Simulation summary

CH₃CH₂CHC* dissociation to CH₃CHCHC* + H* on the IrAl(110) surface exposing both Al and Ir; RPBE//rev-vdW-DF2 (remark: not checked against measurements); reaction energy at infinite separation of the adsorbed species: 0.43 eV
gaseous TaMe4, name: tetramethyltantalum; binary-encounter-Bethe (BEB) theory on Hartree-Fock orbitals with an ωB97M-V threshold (remark: not checked against measurements; Hartree-Fock's electronic state may differ from DFT's; a structure keeps a stray imaginary mode); electron-impact ionisation rate coefficient for Maxwellian electrons at kT = 2 eV: 1e-15 m³/s; electron-impact ionisation rate coefficient for Maxwellian electrons at kT = 3 eV: 5.4e-15 m³/s; electron-impact ionisation rate coefficient for Maxwellian electrons at kT = 5 eV: 2.8e-14 m³/s; electron-impact ionisation rate coefficient for Maxwellian electrons at kT = 10 eV: 1.3e-13 m³/s
amorphous In-Ga-Zn oxide (In:Ga:Zn = 5:1:6), O atom (neighbours Zn at 1.90 Å (which has 4 O), In at 2.04 Å (6 O), Zn at 2.12 Å (4 O), In at 2.24 Å (6 O)), defect-free, quenched sample 4, 1 eV broadening, energy scale calibrated to ZnO's measured peak; r2SCAN with a full core hole (remark: such values missed their lab check; a learned potential made the glass); O K-edge XANES onset energy at σ = 0.25 Mb: 531.77 eV; centroid energy of the O K-edge absorption spectrum between 528 and 548 eV: 538.51 eV; photon energy of the 1st of 2 absorption maxima at the oxygen K edge: 534.0 eV; O K-edge photoabsorption peak location (no. 2 of 2): 538.5 eV
gas-phase reaction As(OiPr)3 + NH3 → As(NH2)(OiPr)2 + iPrOH; PBE0-D3(BJ) (remark: not checked against measurements; the barrier from the reactants' complex may be much higher); apparent enthalpy barrier of the single step at 298 K, relative to infinitely separated reactants: 89.6 kJ mol⁻¹; Eyring activation entropy of one step at 298 K and 1 bar, with separated reactants as reference: -157 J/(mol K)
a-In-Ga-O (cation ratio In:Ga = 3:1), O atom (bonded to 2 In and 1 Ga; 2.77 Å from the defect) at interstitial H (charge -1; as H on metal; nearest metals In at 1.9 Å, In at 2.0 Å, In at 3.2 Å, In at 3.4 Å and In at 3.5 Å); r²SCAN (remark: not checked against measurements; a learned potential made the glass; usually not the lowest form at this charge; without the cell's charged background, about 0.2 eV higher per unit of positive charge; with the core hole its sign may differ); initial-state chemical shift of the O 1s binding energy from its mean in the defect-free film: 0.04 eV; O 1s binding energy shift in the initial-state approximation, relative to the same atom without the defect: -0.37 eV
subsurface interstitial B under the Si-terminated TaSi2(10-12) surface, 1.0 B atoms/nm², most stable site 2.15 to 4.3 Å deep; r2SCAN+rVV10 on rescaled rev-vdW-DF2 geometries (remark: the same calculation in rev-vdW-DF2 missed its lab check on pure metals); absorption energy of B relative to BH₃(g) − 3/2 H₂(g) (negative = exothermic): -0.29 eV; ΔE relative to on-surface B: 0.67 eV
CCHCHO* → CCHCO* + H* on Ru(0001); optB88-vdW//rev-vdW-DF2 (remark: not checked against measurements); reaction energy at infinite separation of the adsorbed species: -0.04 eV
Ga dangling bond backed by two As atoms and one O atom near the Al₂O₃ interface with the cation-terminated (001) face of In₀.₅Ga₀.₅As, 0.5 Å into the In0.5Ga0.5As from interface 2, the lower cation-terminated (001) face of In0.5Ga0.5As against Al2O3, total charge 0, reaction: Ga-H + H2O → Ga-OH + H2; r2SCAN+rVV10 (remark: one path at one site in one model; an end point may not be fully relaxed; the path dips below its end; the products have a lower arrangement; not checked against measurements); FS energy vs. lone neutral passivated center and H₂O(g): -0.42 eV
Si(100)-(2×1), with one H on each dimer atom, reaction Si-H* + BCl3 → Si-BCl2* + HCl (ligand exchange on a hydrogen-ended surface), 1.18 nm² cell; transition-state theory on HSE06-D3(BJ)//r2SCAN+rVV10 (remark: not checked against measurements); log10(k/s⁻¹) from the adsorbed state at 300 °C: 0.0; log10(k/s⁻¹) from the adsorbed state at 400 °C: 1.8
Ta(C₂H₅)F₄ adsorbed on the Al-terminated Al₃Ta(110) surface; rev-vdW-DF2 (remark: some starts fell apart, so it may be short-lived); adsorbate net charge from Bader charge analysis: -2.19 e; adsorption-induced work function change at a coverage of one adsorbate per 1.4 nm²: 0.01 eV; highest adsorbate normal-mode frequency (harmonic approximation): 2996 cm^-1
cyclo[CH(SiI₂)CHCHCHCH]* → cyclo[CH(SiI)CHCHCHCH]* + I* on Ru/Si-terminated CsCl-type RuSi(110); RPBE//rev-vdW-DF2 (remark: not checked against measurements); reaction energy at infinite separation of the adsorbed species: -0.43 eV
gas-phase dissociation Se(OMe) → Se + OCH3; B2GP-PLYP-D3(BJ)//ωB97X-D3(BJ) (remark: not checked against measurements); bond dissociation energy at 0 K: 2.36 eV
Ag(111) with an adatom, reaction AgI(PMe3)* → AgI(PMe3)(g) at the added Ag atom (originally bonded to 3 Ag), 1.80 nm² cell; r2SCAN+rVV10 (remark: not checked against measurements); energy to desorb the etch product: 2.12 eV
lone Ti ad-atom directly on RuO₂(110), with no layer in between, including any reaction with the surface; RPBE (remark: the same calculation in r2SCAN+rVV10 missed its lab check; it reacts with the surface, and a lower structure may well be missing; the slab's magnetism may be an artefact); energy required to remove the adatom from the surface to vacuum as a free atom: 7.58 eV
zinc-blende GaAs [F-43m], Sb on Ga's site, charge +1, 1 unpaired electron, no free-carrier scattering, 1e20 defects/cm³; PBEsol (partly with r2SCAN force constants) + T-matrix and Boltzmann transport (remark: the same calculation in r2SCAN missed its lab check on dopants that give free carriers; leaves out scattering by the defect's spin or reorientation; from a small supercell, whose images affect the defect strongly); average defect scattering rate of 0.5 THz phonons from mass contrast alone: 0.0080 ns⁻¹; average defect scattering rate of 1 THz phonons from mass contrast alone: 0.20 ns⁻¹; average defect scattering rate of 1.5 THz phonons from mass contrast alone: 3.1 ns⁻¹; average defect scattering rate of 2 THz phonons from mass contrast alone: 18 ns⁻¹; average defect scattering rate of 3 THz phonons from mass contrast alone: 10 ns⁻¹; average defect scattering rate of 4 THz phonons from mass contrast alone: 3.4 ns⁻¹
wurtzite aluminum nitride, O–vacancy defect pair (O_N–Va_N), in its lowest form at each charge; r²SCAN (remark: its two charges lie on unlike sites or axes; not checked against measurements); acceptor ionization energy (0/-): 4.05 eV; pressure coefficient of the (0/-1) charge transition level with respect to the valence band edge: 12 meV/GPa; pressure derivative of the (0/-1) level depth below the conduction-band minimum: 30 meV/GPa
bare Mo(110) substrate, ordered monolayer of the amine C12H27N (R-NH2 → RNH2*, R = dodecyl); optB88-vdW on rev-vdW-DF2 geometries (remark: not checked against measurements; a small difference, which magnifies errors); ΔE_rxn per additional molecule for a coverage change from 3.58 to 4.09 nm⁻² (exothermic if negative): -1.9 eV; ΔE_rxn per additional molecule for a coverage change from 4.09 to 4.77 nm⁻² (exothermic if negative): -2.1 eV
2H-tungsten diselenide [P6₃/mmc, #194], substitutional Mo impurity at the W site (Mo_W), 2H polytype, at the measured lattice, charge 0, atom: W with 6 Se at 2.52 to 2.53 Å, 3.3 Å from the defect; r²SCAN; net Bader charge on W in the ground state: 1.08 e; change in W Bader charge relative to the perfect crystal: 0.00 e
a-In-Zn-O (cation ratio In:Zn = 1:3), O atom (bonded to 2 In and 3 Zn; 2.65 Å from the defect) at interstitial H (charge +1; as a hydroxyl; nearest metals Zn at 2.5 Å, In at 2.6 Å, Zn at 2.6 Å, Zn at 2.6 Å and Zn at 2.6 Å); r²SCAN (remark: not checked against measurements; a learned potential made the glass; without the cell's charged background, about 0.2 eV higher per unit of positive charge; with the core hole its sign may differ); initial-state chemical shift of the O 1s binding energy from its mean in the defect-free film: 0.24 eV; O 1s binding energy shift in the initial-state approximation, relative to the same atom without the defect: -0.01 eV
bixbyite indium oxide, interstitial H (Hᵢ), charge +1, C1 symmetry, local vibrational mode: the highest of 4, mainly a stretch of O-H; HSE06 at r2SCAN's lattice (remark: rough, as the stretch pulls hard on its neighbours); harmonic wavenumber: 3379 cm^-1
gas-phase dissociation Se(NH2)(OiPr)⁻ → Se(NH2)⁻ + OiPr; ωB97M-V//ωB97X-D3(BJ) (remark: not checked against measurements); dissociation energy D_0: 1.23 eV
the gas-phase dissociation CF3CH2CHF2⁺ → CHF2CH2⁺ (rearranged) + CF3, parent molecule: 1,1,1,3,3-pentafluoropropane; ωB97M-V//ωB97X-D3(BJ) (remark: not checked against measurements; the ion is at best metastable); dissociation energy D_0: -0.22 eV
gas-phase reaction CHF3 → CF3 + H; a collision-limit estimate on r2SCAN-D4//PBE0-D3(BJ) with Lindemann falloff (remark: not checked against measurements); log k upper limit (base 10, k in s⁻¹) at 300 °C and 100 Pa N₂: -23.7
an adlayer of CH3C on Hf/N-terminated HfN(100), 1.03 nm² cell; rev-vdW-DF2 (remark: not checked against measurements; the program warned about an electronic state); mean formation energy per adsorbate at 1.0 per nm², against CH₄(g) and H₂(g): 2.75 eV; mean formation energy per adsorbate at 1.9 per nm², against CH₄(g) and H₂(g): 2.72 eV; mean formation energy per adsorbate at 2.9 per nm², against CH₄(g) and H₂(g): 2.71 eV; mean formation energy per adsorbate at 3.9 per nm², against CH₄(g) and H₂(g): 2.70 eV; mean formation energy per adsorbate at 4.9 per nm², against CH₄(g) and H₂(g): 2.73 eV; mean formation energy per adsorbate at 5.8 per nm², against CH₄(g) and H₂(g): 2.76 eV